Simulation summary

SrV2PdO8 (space group P-3, No. 147) was studied in DFT (PBEsol), where its frequency of the lowest Γ-point optical mode (negative values denote imaginary frequencies) equals 41.11 cm-1, its mean electronic dielectric constant ε∞ equals 5.899, its mean long-wavelength refractive index equals 2.429 and its birefringence (ne − no) equals -0.265.